DFT results

Within PBE0-D3(BJ)//ωB97X-D3(BJ), the gas-phase ligand exchange Ru(CH3)Cp(CO)2 + Al(CH3)3 → Ru(CH3)2(CO)2 + Al(CH3)2Cp (remark: not checked against measurements) is found to have a reaction enthalpy at 298 K of 197.2 kJ/mol.

Within PBE0-D3(BJ)//ωB97X-D3(BJ), the gas-phase reaction Ir(cod)Cp + N$_2$H$_4$ → Ir(NH$_2$NH)(cod) + CpH (cod: 1,5-cyclooctadiene) (remark: the same calculation in ωB97M-V missed its lab check on transition metals' reaction enthalpies) is found to have a reaction enthalpy at 298 K of 143.9 kJ/mol.

the gas-phase ligand-exchange reaction HfH$_2$I$_2$ + BH$_3$ → HfH$_3$I + BH$_2$I was studied in PW6B95-D3(BJ)//ωB97X-D3(BJ) (remark: not checked against measurements), where its reaction enthalpy at 298 K equals 128.8 kJ/mol.

Within PBE0-D3(BJ)//ωB97X-D3(BJ), the gas-phase abstraction MoH2(EtCp)2 + CH3 → MoH2(cyclo[C(CH2CH2)CHCHCHCH])(EtCp) + CH4 (remark: the same calculation in ωB97M-V missed its lab check on transition metals' reaction enthalpies) is found to have a reaction enthalpy at 298 K of -16.8 kJ/mol.